Simulation summary

| crystal | symmetry | case | theory | remark | result |
|---|---|---|---|---|---|
| tetragonal RuV<sub>8</sub> | I4/mmm | substitutional niobium on the vanadium site (next to 2 Ru and 6 V), 1 in 24 | r2SCAN-L | - | density of states within about 0.4 eV of the Fermi level 1.224 states/eV per atom |
| Sr2NiCuAs2 | P-6m2 | neutral As vacancy (next to 3 Ni), 24-atom cell | DFT (LDA) | doubtful | density of states within about 0.4 eV of the Fermi level 0.474 states/eV per atom |
| L21 AlMn<sub>2</sub>Ti | - | substitutional tin on the aluminum site, 1 in 8 | rMS-RPBEl | doubtful | density of states within about 0.4 eV of the Fermi level 0.573 states/eV per atom; spin polarisation near the Fermi level -81.61 %; net spin moment of the cell 22.92 μB; largest spin moment on one atom 1.915 μB |
| tetragonal NiPd<sub>6</sub>Rh | P4/mmm | substitutional copper on the rhodium site, 1 in 4 | DFT (r2SCAN) | - | density of states within about 0.4 eV of the Fermi level 1.145 states/eV per atom; spin polarisation near the Fermi level -50.14 %; net spin moment of the cell 16.67 μB; largest spin moment on one atom 1.234 μB |
| cubic CoPt<sub>3</sub> | Pm-3m | substitutional cadmium on the platinum site, 1 in 24 | hybrid DFT (HSE06) | - | density of states within about 0.4 eV of the Fermi level 0.485 states/eV per atom; spin polarisation near the Fermi level -4.59 %; net spin moment of the cell 24.47 μB; largest spin moment on one atom 2.468 μB |
| tetragonal Al<sub>2</sub>BiPd<sub>9</sub> | P4/mmm | substitutional nickel on the palladium site (site 1 of 4), 1 in 36 | HSE12s | - | density of states within about 0.4 eV of the Fermi level 0.396 states/eV per atom |
| Fe4Pt3Ni5 | Amm2 | neutral Fe-on-Pt antisite (next to 6 Fe and 6 Ni), 24-atom cell | DFT (PBEsol) | doubtful: it relaxed to a cell whose proportions differ from the given one's by over 8% | density of states within about 0.4 eV of the Fermi level 1.022 states/eV per atom; spin polarisation near the Fermi level -44.73 %; net spin moment of the cell 33.26 μB; largest spin moment on one atom 2.901 μB |
| hexagonal GaMg<sub>14</sub>Zn | P-6m2 | neutral magnesium vacancy (next to 12 Mg), 48-atom cell | DFT (PBEsol) | doubtful | density of states within about 0.4 eV of the Fermi level 0.368 states/eV per atom |